Computed values

When a sheet of monoclinic MoPtS3Se (Pm) (1L) is calculated with rVV10, the cleavage energy is 0.41 J/m².
We ran vdW-DF on triclinic LuScSiGeO7 (P1) (remark: doubtful) and found that its mean electron mass is 3.04 electron masses.
We ran DFT (PBEsol) on a Pb_Sb center in half-Heusler yttrium platinum antimonide (site fraction 1/8) (remark: doubtful: it includes the strain energy of another functional's geometry) and found that its substitution energy is 1.13 eV.
We ran DFT (PBE) on cubic Ni8Mg3MnSn4 (Pm-3m) and found that its volume is 14.5 Å³ per atom.